Calculated properties

Calculations on ZrTiSeO₅ [Pm] with EV93 yield a near-Fermi-level density of states (DOS, window half-width ≈ 0.4 eV) of 0.258 states/eV per atom, a spin polarization near the Fermi level of 24.81 % and a largest local magnetic moment (spin contribution) of 0.070 Bohr magnetons. Calculations on Ag₄TeSe₃S₂ [Cm] with DFT (r2SCAN) yield a near-Fermi-level density of states (DOS, window half-width ≈ 0.4 eV) of 0.461 states/eV per atom. Calculations on an In dopant on a Mg site (site 1 of 3) in Ag₆YMg₅ [P2/m] (x_In = 20%) with r2SCAN+SOC yield a near-Fermi-level density of states (DOS, window half-width ≈ 0.4 eV) of 0.263 states/eV per atom. Calculations on PtRh₃ [I4/mmm] with DFT (PBEsol) yield a near-Fermi-level density of states (DOS, window half-width ≈ 0.4 eV) of 1.477 states/eV per atom. With hybrid DFT (HSE06), we obtain for a neutral vacancy on the S sublattice (site 2 of 4) in MoTiS₂Se₂ [Pm] (24-atom supercell) a near-Fermi-level density of states (DOS, window half-width ≈ 0.4 eV) of 0.192 states/eV per atom. With HSEsol, we obtain for a neutral Au vacancy in AuInSb [P3m1] (27-atom cell) a near-Fermi-level density of states (DOS, window half-width ≈ 0.4 eV) of 0.436 states/eV per atom. Calculations on Be substituting for Mn in MnAl [Pm-3m] (12.5% Be) with HISS yield a near-Fermi-level density of states (DOS, window half-width ≈ 0.4 eV) of 0.231 states/eV per atom, a spin polarization near the Fermi level of -50.71 %, a net spin magnetisation per cell of 24.53 Bohr magnetons and a largest local magnetic moment (spin contribution) of 3.931 Bohr magnetons. Calculations on a neutral vacancy on the Sb sublattice in SnAu₂BaSb [I4̄m2] (25-atom supercell) with DFT (PBEsol) yield a near-Fermi-level density of states (DOS, window half-width ≈ 0.4 eV) of 0.462 states/eV per atom. With DFT (r2SCAN), we obtain for a Tl dopant on an Al site in AlAg₄La₅ [P4/mmm] (1 of 4 replaced) a near-Fermi-level density of states (DOS, window half-width ≈ 0.4 eV) of 0.944 states/eV per atom. With DFT (r2SCAN), we obtain for neutral antisite Ca on the Ni sublattice in Al₈Ni₄Ca [C2/m] (26-atom supercell) a near-Fermi-level density of states (DOS, window half-width ≈ 0.4 eV) of 0.316 states/eV per atom. With HSE06+D3(BJ), we obtain for Nb substituting for Ta in TaWS4 [Pmmn] (1 in 4) a near-Fermi-level density of states (DOS, window half-width ≈ 0.4 eV) of 0.293 states/eV per atom. Calculations on Ba4PtAg2 [P-1] with hybrid DFT (HSE06) yield a near-Fermi-level density of states (DOS, window half-width ≈ 0.4 eV) of 0.515 states/eV per atom. With HISS, we obtain for CuLaBaO₄ [I4mm] a near-Fermi-level density of states (DOS, window half-width ≈ 0.4 eV) of 0.194 states/eV per atom. With vdW-DF-cx, we obtain for a Ga dopant on an As site in Ni₅ZrAs [P4/mmm] (1 of 4 replaced) a near-Fermi-level density of states (DOS, window half-width ≈ 0.4 eV) of 0.396 states/eV per atom. Calculations on BiInCa₂N [P4/mmm] with hybrid DFT (HSE06) yield a near-Fermi-level density of states (DOS, window half-width ≈ 0.4 eV) of 0.168 states/eV per atom. Calculations on a Cu dopant on a Ru site in RuLa₃ [Pnma] (1 of 8 replaced) with DFT (PBEsol) yield a near-Fermi-level density of states (DOS, window half-width ≈ 0.4 eV) of 1.156 states/eV per atom.